HSE06 on r²SCAN+rVV10 geometries gives polar orthorhombic HfO2 (space group 29) with cation-site In at 6.25% and compensating O vacancies on 1.56% of the O sublattice ((001) film, equibiaxial strain 0%, one SQS realization (Hf30In2O63), lowest unconstrained path found for polarization switching in 32 f.u.) a calculated band gap (at the transition state) of 5.27 eV. r²SCAN predicts that Zr on Si's site at the 30° Shockley partial in silicon (Si) (Fd-3m) (Burgers vector 1/6⟨112⟩, line along ⟨110⟩, glide plane (111), core structure: glide set, with its core atoms paired along the line, one defect per 15.4 Å of line) (remark: this method missed its lab check) has a binding energy to the dislocation (positive if they attract, Fermi level 0.14 eV above the valence band) of 1.14 eV and a binding energy to the dislocation (positive if they attract, Fermi level 0.73 eV above the valence band) of 1.14 eV. r²SCAN on r²SCAN+rVV10 geometries gives a C atom (in CO; bonded to O, and to 2 Pt of the surface) of the adsorbed product of the step CoCp(CO)2 → Co(C5H5)(CO)* + CO* on pristine Pt(111) (adsorbed at a surface density of 0.94 × 10¹⁴ per cm²) (remark: not fully relaxed in its magnetic state; the product may have lower forms) a Bader charge of C (ground state) of 0.96 e, a Bader charge of C (with the core hole, counting its charge) of 0.22 e and an adsorbate's gain of Bader electrons with the core hole (which overstates the charge transfer) of 1.18. r²SCAN predicts that an O atom (bonded to 1 In and 3 Zn; 3.99 Å from the defect) at interstitial H (charge -1; as a hydroxyl; nearest metals Zn at 2.4 Å, Zn at 2.4 Å, Zn at 2.5 Å, Zn at 2.8 Å and In at 2.9 Å) in amorphous In-Ga-Zn oxide (In:Ga:Zn = 1:1:2) (remark: such values missed their lab check; a learned potential made the glass; it may ionize in a larger cell; metals trap two of the electrons, and in HSE06 such forms are almost never as stable as charge +1; includes a lasting rearrangement of the glass) has a quadrupole coupling C_Q of ¹⁷O of 2.93 MHz and a field-gradient asymmetry η of 0.81. HISS gives an O vacancy decorated with NH near the interface of amorphous Al2O3 on amorphous InGa3Zn2O8 (0.7 Å from interface 1 on the amorphous Al2O3 side) (remark: one site in one model; a metastable level in HSE06; includes a wider rearrangement of the stack; the same calculation in HSE06 missed its lab check) a transition level above valence band of amorphous InGa3Zn2O8 (+2/+1) of 2.94 eV. harmonic transition-state theory on r²SCAN+rVV10//rev-vdW-DF2 predicts that the surface reaction SiH3Cl* → SiH2Cl* + H* on silicon-terminated tetragonal MoSi2(112) precovered with 2.4 (CH3)3CN/nm² (1.65 nm² surface supercell) (remark: the same calculation in rev-vdW-DF2 missed its lab check on clean surfaces' barriers) has a log10 of the forward rate constant in s⁻¹ (200 °C) of 5.4, a log10 of the forward rate constant in s⁻¹ (300 °C) of 6.3, a log10 of the forward rate constant in s⁻¹ (400 °C) of 6.9, a log10 of the backward rate constant in s⁻¹ (300 °C, per site at unit coverages) of -1.1 and a log10 of the reaction probability per collision from the gas (300 °C, if the layer doesn't block it) of -6.1. r²SCAN+rVV10//rev-vdW-DF2 predicts that Si3H8(ads) → SiH3SiH2SiH2(ads) + H(ads) on Si-terminated CoSi2(111) at a Cp precoverage of 4.0 nm⁻² (1.49 nm² surface supercell) (remark: the same calculation in rev-vdW-DF2 missed its lab check on clean surfaces' barriers; the layer has a lower arrangement that the search missed; the clean surface's cell may differ in width; the clean surface's value is doubtful) has an energy of the transition state less that on the clean surface, both relative to the gas of 0.93 eV. ωB97M-V/SMD//B3LYP-D4 gives the reaction in which aqueous acid, as H3O⁺, hydrolyzes the Ge–N bond of a GeF3-NH2 cluster mimicking an oxidized germanium nitride surface (3 additional explicit water molecules, 1 M etchant, associative mechanism) (remark: this method missed its lab check) a gas-phase electronic part of the Gibbs energy barrier at 25 °C of 154.3 kJ/mol, a continuum solvation part of the Gibbs energy barrier at 25 °C of -46.0 kJ/mol, a zero-point part of the Gibbs energy barrier at 25 °C of -5.9 kJ/mol, a thermal enthalpy part of the Gibbs energy barrier at 25 °C of -0.5 kJ/mol and an entropic (-TΔS) part of the Gibbs energy barrier at 25 °C of -0.8 kJ/mol. transition-state theory on RPBE with PBEsol's prefactor predicts that isolated In(ads) at step B (triangular microfacet) of Rh(111) (remark: the same calculation in r2SCAN+rVV10 missed its lab check on barriers; the prefactor is assumed, and may be tenfold off) has a rate per path of descending the step by exchange (25 °C) of 2.9 s⁻¹, a rate per path of descending the step by exchange (100 °C) of 630 s⁻¹, a rate per path of descending the step by exchange (250 °C) of 290000 s⁻¹ and a rate per path of descending the step by exchange (400 °C) of 8.7e+06 s⁻¹. r²SCAN+rVV10 gives the band of the O-C stretch of CH3 bonded to O (mixed with the bend of OH bonded to Hf and Si; the lower in wavenumber of 2 such; one mode per cell) at the reacting site after the step O-Hf(OMe)3* + H2S → O-Hf(OMe)2(SH)* + MeOH (earlier: Hf(OMe)4 monomer binds at O-H and loses OMe as MeOH) on Q³ α-cristobalite SiO2(101) surface (4.9 SiOH nm⁻²) (1.6 nm² supercell) (remark: the product may have lower forms) a mean length of the stretching bonds of 1.417 Å, a Cartesian force constant between the bond's two atoms (along the bond) of 20.8 eV/Å² and a share of the named motion in the band of 60 %. r²SCAN+rVV10//rev-vdW-DF2 predicts that the surface reaction HCOOH_ads → HCOO_ads + H_ads on Mo(321) with 2.7 × 10¹⁴ cm⁻² of preadsorbed CH2CHCH2 (1.11 nm² surface supercell) (remark: the same calculation in rev-vdW-DF2 missed its lab check on clean surfaces' barriers; any barrier to entering the layer is left out) has an energy of the transition state relative to the gas-phase reactant of -1.58 eV. r²SCAN+rVV10 predicts that an SnS-type monolayer of PbGeS2 (Ge and S above, Pb and S below) (in a form with no polar shift, on the polar form's lattice) (remark: not checked against measurements) has an energy relative to the polar form of 281.95 meV per 4-atom cell. r²SCAN ΔSCF on r²SCAN+rVV10 geometries predicts that a C atom (bonded to H, N and C; one of 2 alike) of intact adsorbed pyridine on amorphous Si3N4 surface with F and NH densities of 4.3 and 4.3 nm⁻², respectively (adsorbed at a surface density of 0.86 × 10¹⁴ per cm²) (remark: not checked against measurements; one small patch, and a learned potential made the glass; the surface is metastable, as it has a lower form; less sure, as electrons probably drifted into a level that the hole pulls down) has a core-level C 1s binding-energy shift (relative to C bonded to H, N and C in gaseous pyridine) of 0.48 eV and a final-state (screening) part of the C 1s shift (relative to C bonded to H, N and C in gaseous pyridine) of -1.28 eV. rev-vdW-DF2 gives the surface reaction Mo(NH3)P(ads) → Mo(NH3)(ads) + P(ads) on the Mo/N-terminated (001) plane of β-Mo2N (remark: this method missed its lab check; an earlier saddle may be higher; no saddle was found on the path) an energy of the proposed path's top above the adsorbed reactant of 0.50 eV. harmonic transition-state theory on RPBE//rev-vdW-DF2 predicts that SiH2I2* → SiH2I* + I*, Co/Si-terminated CoSi(100), 1.3 iPr-amd nm⁻² precoverage (1.56 nm² cell, iPr-amd: N,N'-diisopropylacetamidinate) has a log10 of the forward rate constant in s⁻¹ (200 °C) of 6.8, a log10 of the forward rate constant in s⁻¹ (300 °C) of 7.9, a log10 of the forward rate constant in s⁻¹ (400 °C) of 8.7, a log10 of the backward rate constant in s⁻¹ (300 °C, per site at unit coverages) of -0.8 and a log10 of the reaction probability per collision from the gas (300 °C, if the layer doesn't block it) of -8.3. RPBE + defect scattering theory gives an added Al atom in NiSi2 (Fm-3m) (having taken the site of one Si, which it pushed off) (remark: not checked against measurements; the real crystal may never be dilute in its defects; less reliable, as a host atom has left its site) a residual resistivity in the dilute limit of 21.9 μΩ cm per at.%.